Formula, Space group, System, Functional, Remark, Mean strain normal to the load axis [%]
intermetallic Fe2Co3Cu3, "P-4m2, tetragonal", +1% uniaxial strain along [110], DFT-PBEsol, -, -0.303
HfFeNi6, P4/mmm, -1% uniaxial strain along [001], DFT-PBEsol, -, 0.383
Cd3Mg3S2Se4, "P3m1, trigonal", -1% uniaxial strain along [11-20], DFT-HSE06, -, 0.344
aluminum gallium lead bromide AlGaPbBr6, "R3, rhombohedral", -0.5% uniaxial strain along [11-20], r2SCAN+D3(BJ), -, 0.140
ZrHf4Co, P4/mmm, -1.2% uniaxial strain along [001], DFT-r2SCAN, -, 0.391
MgHgGe2P4, I-4, +1.2% uniaxial strain along [001], DFT-HSE06, -, -0.403
intermetallic Ru5Pt4, "I4/mmm, tetragonal", +1% uniaxial strain along [110], DFT-r2SCAN, -, -0.292
intermetallic YIr2In, "P6_3/mmc, hexagonal", +3% uniaxial strain along [1-100], DFT-r2SCAN, -, -1.171
vanadium gallium sulfide V2GaS4, "I4_1/amd, tetragonal", -2% uniaxial strain along [110], DFT-PBEsol, -, 0.713
Ba2TiSnO6, P4/mmm, -0.75% uniaxial strain along [001], DFT-r2SCAN, -, 0.194
Cl4HLi5, "I4/mmm, tetragonal", +1% uniaxial strain along [110], DFT-HSE06, -, -0.286
gallium cobalt fluoride GaCoF6, "R-3, rhombohedral", +1.5% uniaxial strain along [0001], DFT-r2SCAN, -, -0.739
barium scandium tantalum oxide Ba2ScTaO6, "P4/mmm, tetragonal", -1% uniaxial strain along [001], DFT-PBEsol, -, 0.203
intermetallic Y3PdZn2, "P4/mmm, tetragonal", +1.2% uniaxial strain along [001], DFT-r2SCAN, -, -0.359
lanthanum cobalt boride LaCo2B2, "I4/mmm, tetragonal", -1.5% uniaxial strain along [001], DFT-r2SCAN, -, 0.305
intermetallic Zn4Cu3, "I4/mmm, tetragonal", -1.5% uniaxial strain along [110], DFT-r2SCAN, -, 0.593
intermetallic Ti5Al11, "P4mm, tetragonal", +2.4% uniaxial strain along [110], DFT-r2SCAN, -, -0.443
β-Mo2N, -, +0.8% uniaxial strain along [110], DFT-r2SCAN, -, -0.246
intermetallic CrNi6Sn, "P4/mmm, tetragonal", -1% uniaxial strain along [001], DFT-PBEsol, -, 0.372
Pt3SSe5, "P31m, trigonal", +0.5% uniaxial strain along [11-20], r2SCAN+D3(BJ), -, -0.274
intermetallic CrPt7, "I4/mmm, tetragonal", +1.5% uniaxial strain along [001], DFT-r2SCAN, -, -0.530
LaGa6Al, P4/mmm, +2% uniaxial strain along [110], DFT-r2SCAN, -, -0.980
AlB2-type HfB2, P6/mmm, +3% uniaxial strain along [0001], DFT-r2SCAN, -, -0.490
CGe3Si2, "P3m1, trigonal", +1.5% uniaxial strain along [0001], DFT-r2SCAN, -, -0.237
intermetallic PtNi7, "P-6m2, hexagonal", +1% uniaxial strain along [11-20], DFT-PBEsol, -, -0.315
BaCuFeLuO5, "P4mm, tetragonal", +1.5% uniaxial strain along [110], DFT-r2SCAN, not the ground state, -0.520
intermetallic Nb7Ni, "R-3m, rhombohedral", -1% uniaxial strain along [11-20], DFT-r2SCAN, -, 0.369
Co4Ru5, I4/mmm, +2% uniaxial strain along [110], DFT-r2SCAN, -, -0.580
As5Ga3In3P, "R3, rhombohedral", +1% uniaxial strain along [0001], DFT-r2SCAN, -, -0.181
ordered Cd0.375Hg0.25Zn0.375S, "P3m1, trigonal", -1.5% uniaxial strain along [0001], DFT-r2SCAN, -, 0.510
titanium cobalt germanide TiCo6Ge6, "P6/mmm, hexagonal", -3% uniaxial strain along [11-20], DFT-r2SCAN, -, 0.672
zirconium nitride Zr6N, "P-31m, trigonal", +0.5% uniaxial strain along [11-20], DFT-r2SCAN, -, -0.133